DFT results

- nitrogen incorporated in place of oxygen in an amorphous oxide of In, Ga and Zn in the atomic ratio 1:3:2, at an O site with original bond lengths of 1.82 and 1.83 Å (Ga–O) and 1.99 Å (Zn–O): hybrid DFT (HSE06) (remark: a learned potential made the glass; not checked against measurements, and a related check on crystals missed; one site in one model) reaction energy of filling the O vacancy (negative if favourable) (from ½N2, charge 0 when empty and -1 when filled, Fermi level at the conduction band minimum) -0.13 eV, reaction energy of filling the O vacancy (negative if favourable) (from ½N2, charge +2 when empty and -1 when filled, Fermi level at the conduction band minimum) -1.99 eV
- amorphous indium zinc oxide (1:2 In:Zn) with one O replaced by F, at an O site originally bonded to Zn at 1.93 Å, Zn at 2.07 Å, Zn at 2.07 Å, Zn at 2.15 Å, Zn at 2.16 Å: HISS (remark: a learned potential made the glass; not checked against measurements; one site in one model) reaction energy of filling the O vacancy (negative if favourable) (from ½F2, charge 0 when empty and +1 when filled, Fermi level at the conduction band minimum) -4.41 eV, reaction energy of filling the O vacancy (negative if favourable) (from ½F2, charge +2 when empty and +1 when filled, Fermi level at the conduction band minimum) -3.30 eV
- F on O's site in amorphous InGaZnO4 (cooled at 3 K/ps), at an O site originally bonded to Zn at 1.97 Å, In at 2.10 Å, In at 2.27 Å, In at 2.45 Å: HISS (remark: a learned potential made the glass; not checked against measurements; one site in one model) reaction energy of filling the O vacancy (negative if favourable) (from ½F2, charge 0 when empty and +1 when filled, Fermi level at the conduction band minimum) -4.83 eV, reaction energy of filling the O vacancy (negative if favourable) (from ½F2, charge +2 when empty and +1 when filled, Fermi level at the conduction band minimum) -5.32 eV
- amorphous indium zinc oxide (1:3 In:Zn) with one O replaced by N, at an O site with original Zn–O bonds of 1.99 and 2.02 Å and In–O bonds of 2.13 and 2.30 Å: HISS (remark: a learned potential made the glass; not checked against measurements, and a related check on crystals missed; one site in one model) reaction energy of filling the O vacancy (negative if favourable) (from ½N2, charge 0 when empty and -1 when filled, Fermi level at the conduction band minimum) -0.29 eV, reaction energy of filling the O vacancy (negative if favourable) (from ½N2, charge +2 when empty and -1 when filled, Fermi level at the conduction band minimum) -0.54 eV
- fluorine incorporated in place of oxygen in an amorphous oxide of In, Ga and Zn in the atomic ratio 2:3:1, per-site values, averaged: HSE06 (relaxed in HSE06) (remark: a learned potential made the glass; not checked against measurements) reaction energy of filling the O vacancy (negative if favourable) (from ½F2, charge 0 when empty and +1 when filled, Fermi level at the conduction band minimum) -4.07 eV, reaction energy of filling the O vacancy (negative if favourable) (from ½F2, charge +2 when empty and +1 when filled, Fermi level at the conduction band minimum) -4.52 eV
- amorphous indium zinc oxide (2:1 In:Zn) with one O replaced by F, at the oxygen position bound to indium at 2.09, 2.22 and 2.25 Å and to zinc at 2.47 Å before defect formation: DD-PBE0 (remark: a learned potential made the glass; not checked against measurements; one site in one model; includes a lasting rearrangement of the glass) reaction energy of filling the O vacancy (negative if favourable) (from ½F2, charge 0 when empty and +1 when filled, Fermi level at the conduction band minimum) -4.13 eV, reaction energy of filling the O vacancy (negative if favourable) (from ½F2, charge +2 when empty and +1 when filled, Fermi level at the conduction band minimum) -3.19 eV
- chlorine incorporated in place of oxygen in an amorphous oxide of In, Ga and Zn in the atomic ratio 1:1:4, O site originally coordinated by Ga (1.84 Å), two Zn (1.99 and 2.25 Å) and In (2.18 Å): HSE06 (relaxed in HSE06) (remark: a learned potential made the glass; not checked against measurements; one site in one model) reaction energy of filling the O vacancy (negative if favourable) (from ½Cl2, charge 0 when empty and +1 when filled, Fermi level at the conduction band minimum) -1.76 eV, reaction energy of filling the O vacancy (negative if favourable) (from ½Cl2, charge +2 when empty and +1 when filled, Fermi level at the conduction band minimum) -2.20 eV
- fluorine incorporated in place of oxygen in an amorphous oxide of In, Ga and Zn in the atomic ratio 3:1:1, O site originally coordinated by Zn (1.91 Å) and two In (2.02 and 2.03 Å): DD-PBE0 (remark: a learned potential made the glass; not checked against measurements; one site in one model) reaction energy of filling the O vacancy (negative if favourable) (from ½F2, charge 0 when empty and +1 when filled, Fermi level at the conduction band minimum) -3.50 eV
- N on O's site in amorphous In-Ga-Zn oxide (In:Ga:Zn = 1:2:1), at an O site originally bonded to Ga at 1.84 Å, Zn at 1.92 Å, In at 2.10 Å: HSE06 (relaxed in HSE06) (remark: a learned potential made the glass; not checked against measurements, and a related check on crystals missed; one site in one model; includes a lasting rearrangement of the glass) reaction energy of filling the O vacancy (negative if favourable) (from ½N2, charge 0 when empty and -1 when filled, Fermi level at the conduction band minimum) -0.04 eV, reaction energy of filling the O vacancy (negative if favourable) (from ½N2, charge +2 when empty and -1 when filled, Fermi level at the conduction band minimum) -0.19 eV
- fluorine incorporated in place of oxygen in an amorphous oxide of In, Ga and Zn in the atomic ratio 3:1:2, at an O site with original bond lengths of 1.93 and 1.94 Å (Zn–O) and 2.05 Å (In–O): HSE06 (relaxed in HSE06) (remark: a learned potential made the glass; not checked against measurements; one site in one model) reaction energy of filling the O vacancy (negative if favourable) (from ½F2, charge 0 when empty and +1 when filled, Fermi level at the conduction band minimum) -4.30 eV, reaction energy of filling the O vacancy (negative if favourable) (from ½F2, charge +2 when empty and +1 when filled, Fermi level at the conduction band minimum) -4.57 eV
- amorphous indium gallium oxide (1:1 In:Ga) with one O replaced by F, on the O site with neighbors Ga (1.89 Å), Ga (1.92 Å), In (2.16 Å) and Ga (2.20 Å) in the pristine host: DD-PBE0 (remark: a learned potential made the glass; not checked against measurements; one site in one model) reaction energy of filling the O vacancy (negative if favourable) (from ½F2, charge 0 when empty and +1 when filled, Fermi level at the conduction band minimum) -3.88 eV, reaction energy of filling the O vacancy (negative if favourable) (from ½F2, charge +2 when empty and +1 when filled, Fermi level at the conduction band minimum) -4.44 eV
- nitrogen incorporated in place of oxygen in an amorphous oxide of In, Ga and Zn in the atomic ratio 4:1:1, O site originally coordinated by Ga (1.82 Å) and two In (2.11 and 2.17 Å): hybrid DFT (HSE06) (remark: a learned potential made the glass; not checked against measurements, and a related check on crystals missed; one site in one model) reaction energy of filling the O vacancy (negative if favourable) (from ½N2, charge 0 when empty and -1 when filled, Fermi level at the conduction band minimum) 0.98 eV, reaction energy of filling the O vacancy (negative if favourable) (from ½N2, charge +2 when empty and -1 when filled, Fermi level at the conduction band minimum) 1.82 eV
- amorphous gallium zinc oxide (1:5 Ga:Zn) with one O replaced by N, at an O site with original bond lengths of 1.80 and 1.82 Å (Ga–O) and 1.96 Å (Zn–O): HSE06 (relaxed in HSE06) (remark: a learned potential made the glass; not checked against measurements, and a related check on crystals missed; one site in one model) reaction energy of filling the O vacancy (negative if favourable) (from ½N2, charge 0 when empty and -1 when filled, Fermi level at the conduction band minimum) 0.37 eV, reaction energy of filling the O vacancy (negative if favourable) (from ½N2, charge +2 when empty and -1 when filled, Fermi level at the conduction band minimum) -1.30 eV
- nitrogen incorporated in place of oxygen in an amorphous oxide of In, Ga and Zn in the atomic ratio 10:1:1, at an O site with original In–O bond lengths of 2.07, 2.10 and 2.16 Å: DFT (r2SCAN) (remark: a learned potential made the glass; not checked against measurements, and a related check on crystals missed; one site in one model; in a larger cell the conduction band may take its electrons) reaction energy of filling the O vacancy (negative if favourable) (from ½N2, charge 0 when empty and -1 when filled, Fermi level at the conduction band minimum) 1.57 eV, reaction energy of filling the O vacancy (negative if favourable) (from ½N2, charge +2 when empty and -1 when filled, Fermi level at the conduction band minimum) 2.54 eV
- F on O's site in amorphous In-Zn oxide (In:Zn = 1:5), at an O site originally bonded to Zn at 1.95 Å, Zn at 1.96 Å, Zn at 1.96 Å, Zn at 2.01 Å: hybrid DFT (HSE06) (remark: a learned potential made the glass; not checked against measurements; one site in one model) reaction energy of filling the O vacancy (negative if favourable) (from ½F2, charge 0 when empty and +1 when filled, Fermi level at the conduction band minimum) -4.47 eV, reaction energy of filling the O vacancy (negative if favourable) (from ½F2, charge +2 when empty and +1 when filled, Fermi level at the conduction band minimum) -3.78 eV
- amorphous indium zinc oxide (5:1 In:Zn) with one O replaced by N, at an O site with original bond lengths of 1.86 and 1.98 Å (Zn–O) and 2.04 Å (In–O): DD-PBE0 (remark: a learned potential made the glass; not checked against measurements, and a related check on crystals missed; one site in one model) reaction energy of filling the O vacancy (negative if favourable) (from ½N2, charge 0 when empty and -1 when filled, Fermi level at the conduction band minimum) 2.47 eV, reaction energy of filling the O vacancy (negative if favourable) (from ½N2, charge +2 when empty and -1 when filled, Fermi level at the conduction band minimum) 1.28 eV
- N on O's site in amorphous In-Ga-Zn oxide (In:Ga:Zn = 2:1:1), at an O site originally bonded to Zn at 1.99 Å, Zn at 2.02 Å, In at 2.15 Å, In at 2.17 Å: HSE06 (relaxed in HSE06) (remark: a learned potential made the glass; not checked against measurements, and a related check on crystals missed; one site in one model) reaction energy of filling the O vacancy (negative if favourable) (from ½N2, charge 0 when empty and -1 when filled, Fermi level at the conduction band minimum) 0.03 eV, reaction energy of filling the O vacancy (negative if favourable) (from ½N2, charge +2 when empty and -1 when filled, Fermi level at the conduction band minimum) -0.59 eV
- F on O's site in amorphous In-Ga-Zn oxide (In:Ga:Zn = 1:4:1), at an O site originally bonded to Ga at 1.91 Å, Zn at 1.92 Å, In at 2.44 Å: DFT (r2SCAN) (remark: a learned potential made the glass; not checked against measurements; one site in one model) reaction energy of filling the O vacancy (negative if favourable) (from ½F2, charge 0 when empty and +1 when filled, Fermi level at the conduction band minimum) -4.97 eV, reaction energy of filling the O vacancy (negative if favourable) (from ½F2, charge +2 when empty and +1 when filled, Fermi level at the conduction band minimum) -4.34 eV
- N on O's site in amorphous In-Ga oxide (In:Ga = 1:5), at an O site originally bonded to Ga at 1.83 Å, Ga at 1.95 Å, Ga at 1.95 Å: HSE06 (relaxed in HSE06) (remark: a learned potential made the glass; not checked against measurements, and a related check on crystals missed; one site in one model) reaction energy of filling the O vacancy (negative if favourable) (from ½N2, charge 0 when empty and -1 when filled, Fermi level at the conduction band minimum) -0.26 eV, reaction energy of filling the O vacancy (negative if favourable) (from ½N2, charge +2 when empty and -1 when filled, Fermi level at the conduction band minimum) -0.32 eV
- Cl on O's site in amorphous In-Ga oxide (In:Ga = 1:2), mean over sites: hybrid DFT (HSE06) (remark: a learned potential made the glass; not checked against measurements) reaction energy of filling the O vacancy (negative if favourable) (from ½Cl2, charge 0 when empty and +1 when filled, Fermi level at the conduction band minimum) -1.48 eV, reaction energy of filling the O vacancy (negative if favourable) (from ½Cl2, charge +2 when empty and +1 when filled, Fermi level at the conduction band minimum) -1.61 eV
- amorphous indium gallium oxide (2:1 In:Ga) with one O replaced by N, on the site of a host O formerly bound to In (2.14 Å), In (2.16 Å), In (2.20 Å) and In (2.38 Å): HISS (remark: a learned potential made the glass; not checked against measurements, and a related check on crystals missed; one site in one model) reaction energy of filling the O vacancy (negative if favourable) (from ½N2, charge 0 when empty and -1 when filled, Fermi level at the conduction band minimum) -0.04 eV, reaction energy of filling the O vacancy (negative if favourable) (from ½N2, charge +2 when empty and -1 when filled, Fermi level at the conduction band minimum) -0.95 eV
- amorphous In₂O₃ with one O atom replaced by F, on the site of a host O formerly bound to In (2.10 Å), In (2.18 Å), In (2.21 Å) and In (2.22 Å): HSE06 (relaxed in HSE06) (remark: a learned potential made the glass; not checked against measurements; one site in one model) reaction energy of filling the O vacancy (negative if favourable) (from ½F2, charge +2 when empty and +1 when filled, Fermi level at the conduction band minimum) -3.14 eV
- N on O's site in amorphous Ga-Zn oxide (Ga:Zn = 1:1), at an O site originally bonded to Ga at 1.89 Å, Zn at 1.94 Å, Zn at 1.97 Å, Zn at 2.05 Å: HISS (remark: a learned potential made the glass; not checked against measurements, and a related check on crystals missed; one site in one model) reaction energy of filling the O vacancy (negative if favourable) (from ½N2, charge 0 when empty and -1 when filled, Fermi level at the conduction band minimum) -1.26 eV, reaction energy of filling the O vacancy (negative if favourable) (from ½N2, charge +2 when empty and -1 when filled, Fermi level at the conduction band minimum) -3.96 eV
- fluorine incorporated in place of oxygen in an amorphous oxide of In, Ga and Zn in the atomic ratio 5:1:3, O site, original bond lengths 1.79 Å (Ga), 1.88 Å (Zn), 2.10 Å (In): DFT (r2SCAN) (remark: a learned potential made the glass; not checked against measurements; one site in one model) reaction energy of filling the O vacancy (negative if favourable) (from ½F2, charge 0 when empty and +1 when filled, Fermi level at the conduction band minimum) -4.91 eV, reaction energy of filling the O vacancy (negative if favourable) (from ½F2, charge +2 when empty and +1 when filled, Fermi level at the conduction band minimum) -3.84 eV
- chlorine incorporated in place of oxygen in an amorphous oxide of In, Ga and Zn in the atomic ratio 1:1:2, on the O site with neighbors Zn (1.93 Å), Zn (2.01 Å), In (2.08 Å) and Zn (2.11 Å) in the pristine host: HSE06 (relaxed in HSE06) (remark: a learned potential made the glass; not checked against measurements; one site in one model) reaction energy of filling the O vacancy (negative if favourable) (from ½Cl2, charge 0 when empty and +1 when filled, Fermi level at the conduction band minimum) -1.32 eV, reaction energy of filling the O vacancy (negative if favourable) (from ½Cl2, charge +2 when empty and +1 when filled, Fermi level at the conduction band minimum) -2.19 eV
- chlorine incorporated in place of oxygen in an amorphous oxide of In, Ga and Zn in the atomic ratio 2:1:2, O position, pre-defect bond distances (Å): 1.94 (Ga), 1.98 (Zn), 1.99 (Zn), 2.22 (In): HISS (remark: a learned potential made the glass; not checked against measurements; one site in one model) reaction energy of filling the O vacancy (negative if favourable) (from ½Cl2, charge 0 when empty and +1 when filled, Fermi level at the conduction band minimum) -2.28 eV, reaction energy of filling the O vacancy (negative if favourable) (from ½Cl2, charge +2 when empty and +1 when filled, Fermi level at the conduction band minimum) -3.00 eV
- chlorine incorporated in place of oxygen in an amorphous oxide of In, Ga and Zn in the atomic ratio 4:2:3, O position, pre-defect bond distances (Å): 1.82 (Ga), 1.97 (Zn), 2.02 (Zn), 2.26 (In): HSE06 (relaxed in HSE06) (remark: a learned potential made the glass; not checked against measurements; one site in one model; includes a lasting rearrangement of the glass) reaction energy of filling the O vacancy (negative if favourable) (from ½Cl2, charge 0 when empty and +1 when filled, Fermi level at the conduction band minimum) -1.64 eV, reaction energy of filling the O vacancy (negative if favourable) (from ½Cl2, charge +2 when empty and +1 when filled, Fermi level at the conduction band minimum) -1.31 eV
- nitrogen incorporated in place of oxygen in an amorphous oxide of In, Ga and Zn in the atomic ratio 3:2:1, O site originally coordinated by Zn (2.01 Å) and two In (2.04 and 2.10 Å): HISS (remark: a learned potential made the glass; not checked against measurements, and a related check on crystals missed; one site in one model) reaction energy of filling the O vacancy (negative if favourable) (from ½N2, charge 0 when empty and -1 when filled, Fermi level at the conduction band minimum) 0.35 eV, reaction energy of filling the O vacancy (negative if favourable) (from ½N2, charge +2 when empty and -1 when filled, Fermi level at the conduction band minimum) -0.10 eV